DFT results

monoclinic HfO2 in P21/c, F on O's site next to interstitial H, on the O site with 3 Hf neighbours at a mean 2.08 Å, net spin 1 μB at charge -1 and 0 μB at charge -2, in a metastable form at charge -2 by r²SCAN (remark: one charge is never the lowest (negative U); one charge would lose its carrier to a band; from an extrapolated curve; such values missed their lab check) → lattice relaxation energy in charge state -2, starting from the relaxed structure of charge state -1 0.49 eV, HR factor, q = -2, starting at the q = -1 geometry 13
beta-N4Si3, S on the N site (S_N), 3-coordinate N site, mean N–Si bond length 1.73 Å, spin-only moments 0 μB (charge +1) and 1 μB (charge 0) by HSE06 (remark: one charge is never the lowest (negative U); from an extrapolated curve; such values missed their lab check) → lattice relaxation energy in charge state 0, starting from the relaxed structure of charge state +1 2.14 eV
alpha-quartz SiO2 in P3221, P on Si's site, net spin 0 μB at charge +1 and 1 μB at charge 0 by DD-r²SCAN (remark: one charge is never the lowest (negative U); from an extrapolated curve; such values missed their lab check) → lattice relaxation energy in charge state 0, starting from the relaxed structure of charge state +1 4.69 eV, HR factor, q = 0, starting at the q = +1 geometry 100